- N on Si's site with added H near the interface of Si2N2O on Si(001), 3.9 Å into the Si from interface 1: HISS (remark: one site in one model; shallow levels aren't counted; includes a wider rearrangement of the stack) stable charge state at the Si VBM 2 e, equilibrium defect charge for the Fermi level at EC of Si 0.00 e
- near-interface Si vacancy in HfSiO4/Si(001), in Si, 4.6 Å from interface 1 (upper Si(001) face in contact with HfSiO4), site coordinated by 4 Si: DFT-r2SCAN (remark: one site in one model; shallow levels aren't counted; a nearby site is lower; a lower state of another sort isn't counted) stable charge state at the Si VBM 0.00 e, equilibrium defect charge for the Fermi level at EC of Si -1 e